Calculated properties

reaction RhCp(CO)2(g) + 29/2 O3(g) → Rh(s) + 7 CO2(g) + 29/2 O2(g) + 5/2 H2O(g) by CCSD(T) with measured sublimation enthalpies → 298 K reaction enthalpy -55.58 eV
reaction Sc(MeCp)3(g) + 3 Al(C2H5)3(g) → Al3Sc(s) + 3 cyclo[C(CH2)CHCHCHCH](g) + 9 C2H4(g) + 6 H2(g) by CCSD(T) with measured sublimation enthalpies and rev-vdW-DF2's formation energy of the solid → 298 K reaction enthalpy 12.20 eV
reaction Cu(acac)2(g) + Zn(C2H5)2(g) → Cu(s) + Zn(g) + Hacac(g) + CH3C(CH2)OH(g) + CH2CO(g) + 2 C2H4(g), Hacac: acetylacetone (enol), acac: acetylacetonate by ωB97M-V with measured sublimation enthalpies (remark: this method missed its lab check) → 298 K reaction enthalpy 2.86 eV
the reaction 5 MoO2Br2(g) + 18 SiH3N(CH3)2(g) → Mo5Si3(s) + 18 CH3NCH2(g) + 5 SiBr2(g) + 10 SiO(g) + 36 H2(g) by ωB97M(2) with measured sublimation enthalpies and rev-vdW-DF2's formation energy of the solid (remark: the same calculation in ωB97M-V missed its lab check) → 298 K reaction enthalpy 33.90 eV
balanced reaction W(CH$_3$)$_6$(g) + 6 HCOOH(g) ⟶ W(s) + 15 H$_2$(g) + 12 CO(g) by CCSD(T) with measured sublimation enthalpies → 298 K reaction enthalpy 6.82 eV
reaction Ir(acac)(CO)2(g) + 27/2 O3(g) → Ir(s) + 7 CO2(g) + 27/2 O2(g) + 7/2 H2O(g), acac: acetylacetonate by CCSD(T) with measured sublimation enthalpies → 298 K reaction enthalpy -51.14 eV
reaction 1/2 [ScBr3]2(g) + 5/2 SiH3N(CH3)2(g) → ScSi(s) + 5/2 CH3NCH2(g) + 3/2 SiBr2(g) + 5 H2(g) by ωB97M-V with measured sublimation enthalpies and rev-vdW-DF2's formation energy of the solid (remark: this method missed its lab check) → 298 K reaction enthalpy 6.59 eV
reaction of Mo(PF$_3$)$_6$ gas with 2 N$_2$O gas to form solid molybdenum, 2 POF$_3$(g), 4 PF$_3$(g) and 2 N$_2$(g) by ωB97M-V with measured sublimation enthalpies (remark: this method missed its lab check) → 298 K reaction enthalpy -5.41 eV
reaction 2 Co(acac)3(g) + 11 SiCl4(g) → Co2Si(s) + 10 SiCl2(g) + 9 C2H2(g) + 12 CO(g) + 24 HCl(g), acac: acetylacetonate by ωB97M-V with measured sublimation enthalpies and rev-vdW-DF2's formation energy of the solid (remark: this method missed its lab check) → 298 K reaction enthalpy 65.01 eV
reaction CoCp(CO)2(g) + 6 O2(g) → Co(s) + 7 CO2(g) + 5/2 H2(g) by ωB97M-V with measured sublimation enthalpies (remark: this method missed its lab check) → 298 K reaction enthalpy -27.10 eV
the reaction Ti(CH3)2Cp2(g) + SiHCl3(g) + 5 H2(g) → TiSi(s) + 6 C2H4(g) + 3 HCl(g) by ωB97M(2) with measured sublimation enthalpies and rev-vdW-DF2's formation energy of the solid (remark: the same calculation in ωB97M-V missed its lab check) → 298 K reaction enthalpy 3.39 eV
reaction of 4 IrF$_6$(g) with 10 SiH$_4$(g) to give Ir$_4$Si$_5$(s), 5 SiF$_4$(g), 18 H$_2$(g) and 4 HF(g) by ωB97M(2) with measured sublimation enthalpies and rev-vdW-DF2's formation energy of the solid (remark: the same calculation in ωB97M-V missed its lab check) → 298 K reaction enthalpy -61.63 eV